Simulation summary

## the gas-phase abstraction ScCp2Cl + CH3 → ScCp2 + CH3Cl
ωB97M-V//ωB97X-D3(BJ) results
remark: this method missed its lab check on activation energies; the saddle lies below the separated products
activation enthalpy at 298 K (from separated reactants, doublet path): 108.4 kJ/mol

## the gas-phase silylation Ti(CH3CH(CH3)O)4 + Si2H6 → Ti(CH3CH(CH3)O)3(SiH3) + SiH3OCH(CH3)2
r2SCAN-D4//ωB97X-D3(BJ) results
remark: not checked against measurements
activation enthalpy at 298 K (from separated reactants, singlet path): 87.9 kJ/mol

## the gas-phase protolysis Ru(CH2CHCH2)2(cod) + CH3OH → Ru(CH2CHCH2)(CH3O)(cod) + CH3CHCH2, cod: 1,5-cyclooctadiene
r2SCAN-D4//ωB97X-D3(BJ) results
remark: the same calculation in ωB97M-V missed its lab check on activation energies
activation enthalpy at 298 K (from separated reactants, singlet path): 61.5 kJ/mol

## reaction WO2Cl2(g) + SiH2Cl2(g) → WO2(SiHCl2)Cl(g) + HCl(g)
CCSD(T)//ωB97X-D3(BJ) results
remark: not checked against measurements; its basis overbinds saddles with such heavy atoms, so the barrier is probably too low
activation enthalpy at 298 K (from separated reactants, singlet path): 172.4 kJ/mol